Simulation summary

formula; space group; system; functional; remark; result
amorphous In-Ga-Zn-O (In:Ga:Zn = 3:1:2); -; "Zn atom (bonded to 4 O; 2.81 Å from the defect) at an O vacancy (charge +2; the missing O was bonded to 2 In, 1 Ga and 1 Zn; nearest metals In at 2.0 Å, Ga at 2.1 Å, In at 2.6 Å, Zn at 2.8 Å and Zn at 3.2 Å)"; HSE06 on r2SCAN geometries; "such values missed their lab check; a learned potential made the glass; includes a lasting rearrangement of the glass"; ⁶⁷Zn quadrupole coupling constant (C_Q) 37.4 MHz
amorphous SiO2 layer between (001)-oriented TiN electrodes with an additional 1.7 oxygen atoms per square nanometre; -; "O atom (bonded to 1 Si at 1.62 Å and 1 La at 2.20 Å with an angle of 149°; bonded to the added La; 3.7 Å into the amorphous SiO2 from the electrode's outer plane) at La on Si's site (2.9 Å into the amorphous SiO2 from the electrode's outer plane) in a stack"; r2SCAN ΔSCF; "atoms' shifts narrowly missed their lab check; one small model of the interface; atoms move off their sites; the oxide's binding energies are probably too high"; O 1s XPS peak position in binding energy (EF = 0, calibrated to one measured peak) 530.61 eV
the gas-phase protolysis MoH2Cl2 + H2 → MoH3Cl + HCl; -; -; collision-limit rate theory on CCSD(T)//ωB97X-D3(BJ); "the same calculation in ωB97M-V missed its lab check on rates; no saddle was found, and the real rate may be far lower"; "base-10 logarithm of an upper limit to the limiting high-pressure rate constant k∞ in cm³ molecule⁻¹ s⁻¹ at 100 °C -28.6; base-10 logarithm of an upper limit to the limiting high-pressure rate constant k∞ in cm³ molecule⁻¹ s⁻¹ at 200 °C -24.3; base-10 logarithm of an upper limit to the limiting high-pressure rate constant k∞ in cm³ molecule⁻¹ s⁻¹ at 300 °C -21.5; base-10 logarithm of an upper limit to the limiting high-pressure rate constant k∞ in cm³ molecule⁻¹ s⁻¹ at 400 °C -19.6"
amorphous In-Ga-Zn oxide (In:Ga:Zn = 1:3:6); -; "Ga atom (neighbours O at 1.82, 1.88, 1.89 and 1.89 Å; nearest metal Ga at 3.02 Å; 2.87 Å from the defect) at interstitial H (charge +1; as a hydroxyl; nearest metals Ga at 2.4 Å, Ga at 2.5 Å, Zn at 2.6 Å, Zn at 2.7 Å and Ga at 2.9 Å)"; DFT (r2SCAN); "such values missed their lab check; a learned potential made the glass"; "⁷¹Ga quadrupolar coupling constant C_Q 9.7 MHz; electric-field-gradient (EFG) asymmetry η 0.67"
hydroxylated (0001) surface of hexagonal La2O3 with 10.0 OH groups per nm²; -; "Al atom (in AlClHO; bonded to O and Cl, and to 2 O of the surface) of the adsorbed product of the step O-AlMeCl* + H2O → O-AlCl(OH)* + CH4 (earlier: AlMe2Cl monomer binds at O-H and loses Me as CH4), adsorbed at an areal density of 0.83/nm²"; PBEsol ΔSCF on r2SCAN+rVV10 geometries; "its lab check passed, but had no case like this; one of several forms of this termination; the surface is metastable, as it has a lower form; its calibration, in a metal, may not carry over; the product may have lower forms; a little less sure, as it converged slowly"; Al 2p3/2 binding energy (referenced to the vacuum level of the adsorbate-free surface, calibrated to one measured line) 77.28 eV
CF3 on the hydroxylated (001) facet of anatase-phase TiO2 carrying 4.7 terminal OH groups per nm²; -; coverage 0.78 per nm², reacted: split into COF2 (with O from the surface, unbound) and F (on Ti), 1 C-F bond opened; HSE06-D3//r2SCAN+rVV10; "not checked against measurements; electrons probably enter the slab's conduction band, so it's sensitive to the cell and method; the real surface's reconstruction is left out; other products may be lower"; reactive adsorption energy relative to the gas-phase molecule (negative = exothermic) -2.02 eV
Ta72Ti18N10 in amorphous form; -; liquid-quenched; r2SCAN on PBEsol geometries; a learned potential made the glass; DOS at the Fermi level 0.79 states/(eV atom)
the reaction Ru(dmpd)2* + O* → Ru(CH3C(CH)CHC(CH2)CH3)(dmpd)* + OH* on Ru(10-15) precovered with 5.9 O per nm²; -; 1.69 nm² cell, dmpd: 2,4-dimethylpentadienyl; r2SCAN+rVV10//rev-vdW-DF2; "the same calculation in rev-vdW-DF2 missed its lab check on clean surfaces' barriers; the layer rearranges into a higher form than its reference, and a lower one may exist; the search may have missed a lower arrangement of the layer; it binds differently on the clean surface; the clean surface's cell may differ in width"; transition-state energy relative to that on the clean surface, both referenced to the gas phase 2.98 eV
monolayer of SnS-type PbGeS2 whose upper sublayer holds Ge and S and whose lower sublayer holds Pb and S; -; with the polar displacement along the diagonal, on its own relaxed lattice; DFT (LDA); not checked against measurements; relative energy E_rel with the polar configuration as reference 16.64 meV per 4-atom cell
NiAl; Pm-3m; Be migration by the vacancy mechanism, on Al's site, paired with a vacancy of Al; RPBE on r2SCAN geometries; "not checked against measurements; an upper bound; activation energies built on it missed their lab check"; "migration energy for three-dimensional diffusion 1.77 eV; highest saddle-point energy for solute jumps, relative to the most stable solute–vacancy pair 1.61 eV"
the reaction Pt(CH3)2(CO)2(g) + HCHO(g) → Pt(s) + 3 CO(g) + 2 CH4(g); -; -; r2SCAN+rVV10//rev-vdW-DF2; this method missed its lab check, putting depositions too far uphill; "ZPE-uncorrected reaction energy (electronic energies only) -0.40 eV; Gibbs free energy of reaction at 200 °C and 1 bar partial pressure of each gas -2.31 eV; Gibbs free energy of reaction at 300 °C and 1 bar partial pressure of each gas -2.68 eV; Gibbs free energy of reaction at 400 °C and 1 bar partial pressure of each gas -3.04 eV"
unpassivated silicon (100) in the p(2×2) tilted-dimer structure; -; C atom (bonded to 2 H, N and C) of intact adsorbed EtNH2, adsorbed at an areal density of 0.85/nm²; r2SCAN ΔSCF on r2SCAN+rVV10 geometries; not checked against measurements; "core-level C 1s binding-energy shift (relative to C bonded to 2 H, N and C in gaseous EtNH2) 0.18 eV; initial-state part of the C 1s shift (relative to C bonded to 2 H, N and C in gaseous EtNH2) 2.24 eV; final-state (screening) part of the C 1s shift (relative to C bonded to 2 H, N and C in gaseous EtNH2) -2.06 eV"
Gd-for-Hf substitution at the (110)-plane 180° ferroelectric domain wall in o-phase (Pca2_1) Hf0.5Zr0.5O2; -; tetragonal pattern reversed, polar layers in register, cation planes alternating along c, charge -1, defect at (0, 0, 0) in the non-polar parent cell, one defect per 74 Å² of wall; LDA on r2SCAN+rVV10 geometries; "not checked against measurements; uncorrected for its images' field, which can attract the wall"; "E_bind (defect–wall, positive when attractive) 0.045 eV; abs(E_domain 1 − E_domain 2) of the defect 0.000 eV"
isolated slab with 5 metal-atom layers built from bulk antipolar Pbca ZrO2 in the (211) orientation; -; HF adsorbed on both surfaces at 3 per 91 Å² each, indexed to lattice parameters 10.1, 5.3 and 5.1 Å; r2SCAN+rVV10; not checked against measurements; "average bond length d_avg of surface O coordinated to 4 metal atoms 2.19 Å; average net atomic charge (Bader) of surface oxygen with 4 cation neighbors -1.34 e; avg. M–OH bond length (surface OH, bound to 2 cations) 2.20 Å; average q_Bader of surface OH bound to 2 cations -0.69 e"
N vacancy near the interface of SiO2 on Si3N4 (model 2); -; interface 2, depth 2.2 Å into a-Si3N4, 3 silicon neighbors; hybrid DFT (HSE06); "one site in one model; this method missed its lab check"; one third of the trace of the 29Si hyperfine tensor A, atom with the most spin, charge state 0 -668.7 MHz
gaseous SbH2(NEt2); -; name: (diethylamido)dihydridoantimony; binary-encounter-Bethe (BEB) theory on Hartree-Fock orbitals with an ωB97M-V threshold; not checked against measurements; "total electron impact ionisation cross-section at 70 eV 18.3 Å²; total electron impact ionisation cross-section at 100 eV 17.5 Å²; total electron impact ionisation cross-section at 200 eV 13.6 Å²; total electron impact ionisation cross-section at 500 eV 7.84 Å²; total electron impact ionisation cross-section at 1000 eV 4.71 Å²"
product complex of the gas-phase ligand exchange TiCpCl3 + Zn(C2H5)2 → Ti(C2H5)CpCl2 + Zn(C2H5)Cl; -; S = 0; r2SCAN-D4//ωB97X-D3(BJ); not checked against measurements; enthalpy relative to the separated reactants at 298 K -44.9 kJ mol⁻¹
reaction Mo((CH3)3CN)2(N(CH3)2)2* + H* → Mo((CH3)3CN)2(N(CH3)2)* + HN(CH3)2* on Si-terminated hexagonal MoSi2(10-11); -; -; rev-vdW-DF2; "this method missed its lab check; a much lower path may exist; only an estimate, as no saddle converged"; ETS − EIS, with the reactants adsorbed separately as the initial state 1.58 eV
amorphous oxide of In and Ga in the atomic ratio 1:2; -; "Ga atom (with a share of the trapped electrons; neighbours O at 1.86, 1.93 and 2.12 Å; nearest metal In at 2.74 Å; 1.73 Å from the defect) at an O vacancy holding one H (charge -1; as H on metal; the missing O was bonded to 1 In and 2 Ga; nearest metals Ga at 1.7 Å, Ga at 1.9 Å, In at 2.2 Å, In at 3.2 Å and Ga at 3.5 Å)"; HSE06 ΔSCF on r2SCAN geometries; "not checked against measurements; a learned potential made the glass; the structure isn't a minimum in HSE06; metals trap two of the electrons, and in HSE06 such forms are almost never as stable as charge +1; without the cell's charged background, about 0.2 eV higher per unit of positive charge"; Ga 2p binding energy relative to the average for gallium in the defect-free film -0.29 eV
amorphous oxide of In and Ga in the atomic ratio 1:5; -; "Ga atom (bonded to 5 O; 3.04 Å from the defect) at interstitial H (charge +1; as a hydroxyl; nearest metals Ga at 2.4 Å, Ga at 2.5 Å, Ga at 2.6 Å, Ga at 3.0 Å and Ga at 3.4 Å)"; DFT (r2SCAN); "such values missed their lab check; a learned potential made the glass"; "⁷¹Ga quadrupolar coupling constant C_Q 15.7 MHz; electric-field-gradient (EFG) asymmetry η 0.45"
gaseous SiOI2; -; name: diiodooxosilicon; binary-encounter-Bethe (BEB) theory on Hartree-Fock orbitals with an ωB97M-V threshold; not checked against measurements; total electron impact ionisation cross-section at 12 eV 0.594 Å²
a 4-atom Ni cluster on β-Si3N4(10-10) with 4.5 NH2 and 4.5 NH per nm²; -; lowest form found, unreacted with the surface; r2SCAN+rVV10; "this method missed its lab check; may include a change of the surface itself; an atom lies within the surface"; "Eb = [n E_adatom/slab − E_cluster/slab − (n − 1) E_slab]/n 1.24 eV; reaction energy for cluster(N) → cluster(N−1) + isolated adatom, all adsorbed 1.72 eV"
amorphous oxide of In and Ga in the atomic ratio 2:1; -; "Ga atom (bonded to 5 O; 3.13 Å from the defect) at interstitial H (charge +1; as a hydroxyl; nearest metals In at 2.4 Å, In at 2.4 Å, In at 3.0 Å, Ga at 3.1 Å and Ga at 3.1 Å)"; DFT (r2SCAN); "not checked against measurements; a learned potential made the glass; without the cell's charged background, about 0.2 eV higher per unit of positive charge; with the core hole its sign may differ"; "Ga 1s binding energy shift in the initial-state approximation, relative to the Ga mean in the pristine film -0.25 eV; Ga 1s binding energy shift in the initial-state approximation, relative to the same atom without the defect -0.17 eV"
hafnon (hafnium silicate); -; vacancy–Si complex (V_O–Si_Hf), energetically preferred configuration in each charge state; hybrid DFT (HSE06); not checked against measurements; "lowest eigenvalue of the elastic dipole tensor in charge state 0 (positive for lattice expansion) -22.5 eV; second-largest principal component of the elastic dipole tensor for charge state 0 (positive if the defect expands the lattice) -10.4 eV; highest principal component of the elastic dipole tensor, P_max (charge state 0, positive for expansion of the host) 1.3 eV"
SiH2Cl2 adsorbate on delta-Ni2Si(100) indexed with b < a < c, Ni termination, precovered with Cl at 5.7 nm⁻²; -; in-plane cell area 1.05 nm²; rev-vdW-DF2; the layer rearranges into a higher form than its reference, and a lower one may exist; "shortest Si-Ni distance (adsorbate Si, surface Ni) 2.23 Å; shortest H-Ni distance (adsorbate H, surface Ni) 1.55 Å; Cl–Si bond length in the adsorbate 2.06 Å; longest intra-adsorbate Si-H bond length 1.74 Å"
Mg-Hf co-doped wurtzite Al0.75Sc0.25N with 4.17% Mg and 4.17% Hf on the cation sites; -; fully relaxed, one Al32Sc12Hf2Mg2N48 SQS, uniform switching through the layered hexagonal (P6_3/mmc) structure; DFT (PBEsol); "the same calculation in r2SCAN+rVV10 missed its lab check; real films switch at far lower fields"; "forward-switching intrinsic Ec, from the steepest gradient of the energy–polarization path 9.6 MV/cm; theoretical intrinsic coercivity from the steepest slope of the polarization-reversal path, backward 8.6 MV/cm"
4H-silicon carbide; -; Cl–C complex (Cl_C–C_Si), 4H polytype, charge 0, spin 1/2, on the hexagonal site of C and the quasi-cubic site of Si, about Cs symmetry, nucleus: Si with 4 C at 1.88 to 1.91 Å and 1 Si at 2.65 Å, 2.65 Å from the atom with the most spin, mean of 2 alike; r2SCAN on HSE06 geometries; the isotropic part lacks core polarization; "²⁹Si a_iso -18.2 MHz; anisotropic part b of the silicon-29 hyperfine interaction (where A∥ = a + 2b) -1.08 MHz"
reaction SiO* → O* + Si* on Si-terminated Mo3Si(110) precovered with 11.8 O per nm²; -; in-plane cell area 1.35 nm²; harmonic transition-state theory on r2SCAN+rVV10//rev-vdW-DF2; "the same calculation in rev-vdW-DF2 missed its lab check on clean surfaces' barriers; the layer has a lower arrangement that the search missed; the barrier may be too high, as the path starts above the reactants' lowest state; the saddle has no imaginary mode on a rigid slab; the surface itself rearranges; the layer rearranges into a higher form than its reference, and a lower one may exist; any barrier to entering the layer is left out"; log10 of the reactive uptake coefficient at 300 °C, excluding site blocking by the layer 0.0
LiF(100); -; ligand transfer F* + AlH(CH3)2 → H* + AlF(CH3)2, which hands H to a top Li atom (originally bonded to 5 F), surface area of 1.18 nm² per cell; HSE06-D3(BJ)//r2SCAN+rVV10; "not checked against measurements; the ligand ends on another atom"; overall reaction energy, separated reactants to separated products 0.66 eV
amorphous In-Ga-Zn-O (In:Ga:Zn = 1:4:1); -; "O atom (bonded to 1 In and 2 Ga; 2.75 Å from the defect) at an O vacancy holding one H (charge +1; as H on metal; the missing O was bonded to 3 Ga; nearest metals Ga at 1.8 Å, Ga at 2.0 Å, Ga at 2.5 Å, Ga at 3.4 Å and In at 3.6 Å)"; DFT (r2SCAN); "such values missed their lab check; a learned potential made the glass"; "electric quadrupole coupling constant C_Q of the O-17 nucleus 5.57 MHz; electric-field-gradient (EFG) asymmetry η 0.61"
the reaction SiH3N(CH3)2* → SiH2N(CH3)2* + H* on Si-terminated tetragonal WSi2(112) precovered with 8.0 Cl per nm²; -; 1.24 nm² cell; harmonic transition-state theory on rev-vdW-DF2; "this method missed its lab check on clean surfaces' barriers; the surface itself rearranges; the layer has a lower arrangement that the search missed; may include a further rebuilding of the surface; may be too fast, as any rise to the separated fragments isn't counted"; "log10 kf(200 °C) in s⁻¹ -4.5; log10 kf(300 °C) in s⁻¹ -1.7; log10 kf(400 °C) in s⁻¹ 0.2"
Li-Al co-doped wurtzite ZnO with 4.17% Li and 4.17% Al on the cation sites; -; zero stress, single Zn44Li2Al2O48 SQS, lowest-energy unconstrained switching path found, 48 f.u. reversed; DFT (r2SCAN); not checked against measurements; polarization switching barrier 56.1 meV per formula unit